We ran HSE06 on Li on Ga's site next to Zn on Ga's site in beta-Ga2O3 (space group C2/m) (charge 0, spin 1/2, on the Ga site with 4 O at a mean 1.84 Å and the Ga site with 4 O at a mean 1.84 Å, about C1 symmetry, nucleus: Ga with 6 O at 1.94 to 2.09 Å, 1.98 Å from the atom with the most spin) (remark: the isotropic part lacks core polarization) and found that its isotropic ⁶⁹Ga hyperfine coupling a is -54.6 MHz and its axial ⁶⁹Ga hyperfine coupling b (A∥ = a + 2b) is 0.45 MHz.
When the O_As-Si_Ga associate in gallium monoarsenide (charge -1, spin 1/2, about Cs symmetry, nucleus: Ga with 4 As at 2.44 to 2.46 Å, 4.37 Å from the atom with the most spin, mean of 2 alike) is calculated with HSE06 (remark: this charge is never the stable one; the isotropic part lacks core polarization), the isotropic ⁶⁹Ga hyperfine coupling a is 80.3 MHz and the axial ⁶⁹Ga hyperfine coupling b (A∥ = a + 2b) is 2.48 MHz.
We ran HSE06 on the Ge_Ga-V_N associate in gallium mononitride (charge +1, spin 1/2, about C3v symmetry, nucleus: Ga with 4 N at 1.94 to 1.97 Å, 3.18 Å from the atom with the most spin, mean of 6 alike) (remark: the isotropic part lacks core polarization) and found that its isotropic ⁶⁹Ga hyperfine coupling a is -9.06 MHz and its axial ⁶⁹Ga hyperfine coupling b (A∥ = a + 2b) is -0.38 MHz.
When Ti on Ga's site in zinc-blende GaP (space group F-43m) (charge -1, spin 1, about Td symmetry, nucleus: Ga with 4 P at 2.33 to 2.37 Å, 3.87 Å from the atom with the most spin, mean of 12 alike) is calculated with PBEsol on HSE06 geometries (remark: the isotropic part lacks core polarization), the isotropic ⁶⁹Ga hyperfine coupling a is 88.6 MHz and the axial ⁶⁹Ga hyperfine coupling b (A∥ = a + 2b) is 1.18 MHz.